{"formula": "TiO2(CO2)2", "sg": "P-1, triclinic", "xc": "r2SCAN+rVV10", "mean atomic volume [Å³/atom]": 14}